Calculated properties

- SnLa5Te4 (I4/m): MACE-MPA-0 (machine-learned potential) shear modulus (Hill average) 23.82 GPa, Young's modulus (Hill average) 61.86 GPa, elastic constant C11 112.4 GPa, elastic constant C12 28.86 GPa, elastic constant C13 11.49 GPa, elastic constant C33 131.6 GPa
- Lu3YLa2O9 (P3m1): DFT-PBEsol shear modulus (Hill average) 36.04 GPa, Young's modulus (Hill average) 99.75 GPa, elastic constant C11 230.8 GPa, elastic constant C12 155.3 GPa
- V5Sn (Cmmm): PET-OMAD-S (machine-learned potential) shear modulus (Hill average) 71.38 GPa, Young's modulus (Hill average) 187.1 GPa, Poisson's ratio (Hill average) 0.310, longitudinal speed of sound in a polycrystal 5.960 km/s, transverse speed of sound in a polycrystal 3.124 km/s, elastic Debye temperature 430.3 K
- Cu4Hf3SiGe (P-6): PET-MAD-S 1.6 (machine-learned potential) shear modulus (Hill average) 77.92 GPa, Young's modulus (Hill average) 197.8 GPa, highest zone-centre vibration of the computed cell 366.6 cm⁻¹, energy of mixing from Hf3Cu4Si2 and Hf3Cu4Ge2 in the P-62m structure -1.762 meV/atom, Poisson's ratio (Hill average) 0.270, longitudinal speed of sound in a polycrystal 4.769 km/s
- Zn3Hg2Se5 (Imm2): DFT-PBEsol shear modulus (Hill average) 21.92 GPa, Young's modulus (Hill average) 58.49 GPa, Poisson's ratio (Hill average) 0.334, longitudinal speed of sound in a polycrystal 3.633 km/s, transverse speed of sound in a polycrystal 1.813 km/s, elastic Debye temperature 207.9 K
- AlNi2Mg (P4/mmm): MACE-MPA-0 (machine-learned potential) shear modulus (Hill average) 52.25 GPa, Young's modulus (Hill average) 135.7 GPa, elastic constant C11 152.4 GPa, elastic constant C12 92.00 GPa, elastic constant C13 96.59 GPa, elastic constant C33 134.9 GPa
- InGaAl3Sb5 (Cm): PET-OMat-S+D3(BJ) (machine-learned potential) shear modulus (Hill average) 25.75 GPa, Young's modulus (Hill average) 66.03 GPa, Poisson's ratio (Hill average) 0.282, Vickers hardness (empirical estimate) 3.889 GPa, longitudinal speed of sound in a polycrystal 4.196 km/s, transverse speed of sound in a polycrystal 2.312 km/s
- Ba2SrCl6 (Immm): PET-OMat-S (machine-learned potential) shear modulus (Hill average) 11.57 GPa, Young's modulus (Hill average) 30.73 GPa, Poisson's ratio (Hill average) 0.328, longitudinal speed of sound in a polycrystal 3.710 km/s, transverse speed of sound in a polycrystal 1.877 km/s, elastic Debye temperature 196.7 K